Cd2Zn4S3Te3 (space group P3m1), Ag incorporated on the Cd sublattice (next to 3 S and 1 Te), substitution level 1/8 | optPBE-vdW (remark: doubtful) | net spin magnetic moment per cell: 0.378 μ_B | largest local spin magnetic moment μ_spin: 0.057 μ_B
PtN2 (space group Pa-3), Nb substituting for Pt, 1 in 8 | r2SCAN-L | net spin magnetic moment per cell: 1 μ_B | largest local spin magnetic moment μ_spin: 0.710 μ_B
wadsleyite (magnesium orthosilicate) (space group Imma), Mn incorporated on the Mg sublattice (site 1 of 3), substitution level 1/8 | PBEsol+U | net spin magnetic moment per cell: 5 μ_B | largest local spin magnetic moment μ_spin: 4.596 μ_B
Ga4Al2NP5 (space group P3m1), neutral vacancy on the Al sublattice (site 2 of 2), 36 atoms/cell | PBE0 (remark: doubtful: the moment doesn't fit the electron count, so bands are partly filled on this k-mesh) | net spin magnetic moment per cell: 1.5 μ_B | largest local spin magnetic moment μ_spin: 0.093 μ_B
Ag2ZnSnS3Te (space group P1), Bi substituting for Te, 1 in 5 | r2SCAN+rVV10 | net spin magnetic moment per cell: 1 μ_B | largest local spin magnetic moment μ_spin: 0.264 μ_B
Cd3PI3 (space group Pm), Ag incorporated on the Cd sublattice (site 2 of 3), substitution level 1/12 | r2SCAN+rVV10 | net spin magnetic moment per cell: 1 μ_B | largest local spin magnetic moment μ_spin: 0.381 μ_B
SrFeGa4 (space group Pmma), Ge incorporated on the Ga sublattice (4-fold site), substitution level 1/16 | r2SCAN+rVV10 (remark: doubtful: a label or description may not fit the structure that was computed) | net spin magnetic moment per cell: 6.071 μ_B
CePdGa6 (space group P4/mmm), Ge substituting for Ga (next to 5 Ga), 1 in 24 | BEEF-vdW (remark: doubtful: the cells may be in different spin or electronic states, so their differences needn't come from the stated change) | net spin magnetic moment per cell: 3.518 μ_B